First-principles data

When As-site S in ordered GaSb0.25As0.75 in P-43m (x_S = 16.7%) is calculated with LDA, the calculated gap between the highest occupied and lowest unoccupied levels is 0.000 eV.
When a substitutional Si atom in diamond-cubic Ge in Fd-3m (1/54 substitution) is calculated with GFN1-xTB (tight binding), the calculated gap between the highest occupied and lowest unoccupied levels is 0.000 eV.
We ran PBE on N-site C (next to 1 Ge and 2 Si) in ordered Ge1.5Si1.5N4 in P-6 (1/24 substitution) (remark: doubtful) and found that its calculated gap between the highest occupied and lowest unoccupied levels is 0.716 eV.
When a neutral Se interstitial in Zr2Sn2S7Se in Cm (24-atom cell) is calculated with PBE, the calculated gap between the highest occupied and lowest unoccupied levels is 0.131 eV.
When Te substituting for P (site 2 of 3) in Nb3AsP2 in C2 (1 in 12) is calculated with PBEsol, the calculated gap between the highest occupied and lowest unoccupied levels is 0.000 eV.
When In substituting for Cd (site 1 of 2) in CaCd2Zn5O8 in P3m1 (16.7% In) is calculated with PBEsol, the calculated gap between the highest occupied and lowest unoccupied levels is 0.000 eV.
When N-site C in In2NP in P3m1 (1/9 substitution) is calculated with revPBE+D3(BJ), the calculated gap between the highest occupied and lowest unoccupied levels is 0.000 eV.
When ordered Ge0.625Si0.375 in P3m1 is calculated with GFN1-xTB (tight binding), the calculated gap between the highest occupied and lowest unoccupied levels is 0.166 eV.
We ran r²SCAN on ZnHgSTe in R3m (remark: doubtful) and found that its calculated gap between the highest occupied and lowest unoccupied levels is 0.073 eV.
When In-site Mg in AlGaIn2Sb4 in Pmm2 (1/8 substitution) is calculated with PBEsol, the calculated gap between the highest occupied and lowest unoccupied levels is 0.000 eV.
We ran PBE on V substituting for Nb (site 1 of 2) in Hf2Nb4C5 in C2 (1 in 12) and found that its calculated gap between the highest occupied and lowest unoccupied levels is 0.000 eV.
When a neutral Se vacancy (site 2 of 4) in MoW3S4Se4 in P3m1 (36-atom simulation cell) is calculated with HSE06@PBE, the calculated gap between the highest occupied and lowest unoccupied levels is 0.799 eV.